AlInCu2S4 [I-4], -1% biaxial strain in the (001) plane by PBE -> total energy per atom referenced to zero strain 1.082 meV/atom, average in-plane stress (tensile positive) -0.799 GPa
ordered BeSe0.75S0.25 [P-43m], -1% biaxial strain in the (111) plane by LDA -> total energy per atom referenced to zero strain 2.201 meV/atom, average in-plane stress (tensile positive) -2.293 GPa
PtFe6Ge [P4/mmm], -2.4% uniaxial strain along [001] by SevenNet-l3i5 (machine-learned potential) (remark: doubtful: it relaxed to a cell whose proportions differ from the given one's by over 8%) -> total energy per atom referenced to zero strain 0.999 meV/atom, uniaxial stress (tension positive) -0.878 GPa
orthorhombic tridymite (SiO2) [C2221], -1.5% uniaxial strain along [010] by Vashishta (force field) -> total energy per atom referenced to zero strain 0.535 meV/atom, uniaxial stress (tension positive) -0.765 GPa
Bi2WO6 [Cmce], +2% uniaxial strain along [001], other dimensions held by PET-OMat-S (machine-learned potential) -> total energy per atom referenced to zero strain 4.325 meV/atom, uniaxial stress (tension positive) 4.881 GPa
Zn4S3O [P3m1], +2% biaxial strain in the (0001) plane, other dimensions held by PBE+D3(BJ) -> total energy per atom referenced to zero strain 8.072 meV/atom, average in-plane stress (tensile positive) 3.416 GPa
wolframite-type scandium tantalate, -3% biaxial strain in the (001) plane by BLYP -> total energy per atom referenced to zero strain 20.89 meV/atom, average in-plane stress (tensile positive) -9.456 GPa
SnTiBa2O6 [Amm2], +2% uniaxial strain along [001], other dimensions held by rigid-ion Morse (force field) (remark: doubtful) -> total energy per atom referenced to zero strain 4.632 meV/atom, uniaxial stress (tension positive) 5.398 GPa
Nb3Zr2C2N3 [I4mm], -1.5% biaxial strain in the (100) plane by PET-MAD-S 1.6 (machine-learned potential) -> total energy per atom referenced to zero strain 6.863 meV/atom, average in-plane stress (tensile positive) -6.455 GPa
Cu2Co8TaTi [R3m], -1% uniaxial strain along [0001] by EAM (force field) -> total energy per atom referenced to zero strain 0.778 meV/atom, uniaxial stress (tension positive) -1.995 GPa
lithium hexachloroniobate (LiNbCl6) [R-3], -2.4% uniaxial strain along [0001], other dimensions held by PET-OMat-S (machine-learned potential) -> total energy per atom referenced to zero strain 1.398 meV/atom, uniaxial stress (tension positive) -0.755 GPa
Hf4ZrCN4 [Imm2], -2.4% biaxial strain in the (001) plane by MACE-MPA-0 (machine-learned potential) -> total energy per atom referenced to zero strain 24.59 meV/atom, average in-plane stress (tensile positive) -14.43 GPa
Sn2Zn3Cu [Pmm2], +1.5% biaxial strain in the (100) plane by PBEsol (remark: doubtful) -> total energy per atom referenced to zero strain 3.047 meV/atom
Cu7AgO4 [R-3m], -4.5% uniaxial strain along [1-100] by PET-OMat-S+D3(BJ) (machine-learned potential) -> total energy per atom referenced to zero strain 0.424 meV/atom, uniaxial stress (tension positive) -0.506 GPa
ordered HgS0.5Se0.5 [P3m1], +1.2% biaxial strain in the (0001) plane by PBE -> total energy per atom referenced to zero strain 2.064 meV/atom, average in-plane stress (tensile positive) 0.948 GPa
zinc-blende gallium phosphide [F-43m], -3% biaxial strain in the (001) plane by r2SCAN+D4 -> total energy per atom referenced to zero strain 18.01 meV/atom, average in-plane stress (tensile positive) -5.071 GPa
LaB2C2 [P4/mbm], +1% uniaxial strain along [110] by PET-OMAD-S (machine-learned potential) -> total energy per atom referenced to zero strain 1.766 meV/atom, uniaxial stress (tension positive) 4.703 GPa
AlB3P4 [P-43m], +0.5% uniaxial strain along [111] by PBE -> total energy per atom referenced to zero strain 0.296 meV/atom, uniaxial stress (tension positive) 1.357 GPa
ordered Hf0.25Ti0.75O2 [C2/m], +2.4% biaxial strain in the (001) plane by PBE -> total energy per atom referenced to zero strain 12.16 meV/atom, average in-plane stress (tensile positive) 7.455 GPa
Ag2Na3Cl5 [C2/m], -0.75% uniaxial strain along [001] by PET-OMat-S (machine-learned potential) -> total energy per atom referenced to zero strain 0.121 meV/atom, uniaxial stress (tension positive) -0.224 GPa
paraelectric LiNbO3 [R-3c], +2% uniaxial strain along [1-100] by PET-MAD-S 1.6 (machine-learned potential) -> total energy per atom referenced to zero strain 2.795 meV/atom, uniaxial stress (tension positive) 4.235 GPa
GdInN2 [R-3m], +2% biaxial strain in the (0001) plane by PET-OMat-S (machine-learned potential) -> total energy per atom referenced to zero strain 10.70 meV/atom, average in-plane stress (tensile positive) 5.906 GPa
InGaAlP3 [P3m1], +4.5% shear strain between [0001] and [11-20] by PET-OMAD-S (machine-learned potential) -> total energy per atom referenced to zero strain 4.359 meV/atom, stress in shear 1.426 GPa
Fe6PtPd [P4/mmm], +3.6% shear strain between [100] and [001] by PET-OMat-S (machine-learned potential) -> total energy per atom referenced to zero strain 3.670 meV/atom, stress in shear 2.555 GPa
ordered Si0.5Ge2.5N4 [I-4], +1.5% biaxial strain in the (001) plane by PET-MAD-S 1.6 (machine-learned potential) -> total energy per atom referenced to zero strain 4.446 meV/atom, average in-plane stress (tensile positive) 4.354 GPa
ZrHf3Se4Te4, 2D sheet, -1.5% biaxial strain in its plane by PBE -> total energy per atom referenced to zero strain 4.670 meV/atom, average in-plane stress (tensile positive) -1.161 N/m
ordered Mg2Si0.5Ge0.5 [R-3m], +0.8% biaxial strain in the (0001) plane by PBE -> total energy per atom referenced to zero strain 1.021 meV/atom, average in-plane stress (tensile positive) 0.962 GPa
InAgAsI [R3m], -4.5% biaxial strain in the (11-20) plane by SevenNet-l3i5 (machine-learned potential) -> total energy per atom referenced to zero strain 23.58 meV/atom, average in-plane stress (tensile positive) -2.487 GPa
AgCuAl [C2/m], -1.5% biaxial strain in the (001) plane by PET-OMAD-S (machine-learned potential) -> total energy per atom referenced to zero strain 2.741 meV/atom, average in-plane stress (tensile positive) -1.779 GPa
HfVO4 [Pc], +2% biaxial strain in the (001) plane, other dimensions held by PET-OMat-S (machine-learned potential) -> total energy per atom referenced to zero strain 12.49 meV/atom, average in-plane stress (tensile positive) 8.778 GPa
WHfN2 [P-6m2], +2% biaxial strain in the (10-10) plane, other dimensions held by SevenNet-l3i5 (machine-learned potential) -> total energy per atom referenced to zero strain 23.85 meV/atom, average in-plane stress (tensile positive) 16.50 GPa
CoFeLu2C2 [Pmmm], +1.2% biaxial strain in the (100) plane by PET-OMat-S (machine-learned potential) -> total energy per atom referenced to zero strain 4.182 meV/atom, average in-plane stress (tensile positive) 3.799 GPa